DFT results

Crystal & Symmetry & Case & Method & Result \\
\hline
RuMoNb6 & I4/mmm & [110], [001] shear strain component = +2.4% & PET-OMAD-S (machine-learned potential) & E_strain 1.305 meV per atom; shear stress component 1.045 GPa \\
HfTi3O8 & Cm & +2% biaxial strain in the (100) plane & GGA-PBEsol & E_strain 7.372 meV per atom; direction-averaged in-plane stress σ_ip (positive for tension) 5.062 GPa \\
GaZn2Y3 & P-3m1 & (0001) plane strained biaxially by +0.8% & SevenNet-0 (machine-learned potential) & E_strain 0.807 meV per atom; direction-averaged in-plane stress σ_ip (positive for tension) 0.683 GPa \\
high-temperature BaSiO3 & - & (100) plane strained biaxially by -1.2% & CHGNet 0.3.0 (machine-learned potential) & E_strain 1.498 meV per atom; direction-averaged in-plane stress σ_ip (positive for tension) -1.219 GPa \\
SnCuYS3 & P21/m & (001) plane strained biaxially by +1.5% & PET-OMAD-S (machine-learned potential) & E_strain 2.233 meV per atom; direction-averaged in-plane stress σ_ip (positive for tension) 1.103 GPa \\
inverse Heusler CoMn2Ge & F-43m & (001) plane strained biaxially by -0.75% & SevenNet-0 (machine-learned potential) & E_strain 0.154 meV per atom; direction-averaged in-plane stress σ_ip (positive for tension) -0.267 GPa \\
B2 RuAl & Pm-3m & +0.8% biaxial strain in the (110) plane & MACE-MPA-0 (machine-learned potential) & E_strain 2.044 meV per atom; direction-averaged in-plane stress σ_ip (positive for tension) 2.949 GPa \\
Ba3Sr2CaPd3Ag3 & C2 & +2% biaxial strain in the (100) plane, other dimensions held & MACE-MPA-0 (machine-learned potential) & E_strain 4.802 meV per atom; direction-averaged in-plane stress σ_ip (positive for tension) 1.154 GPa \\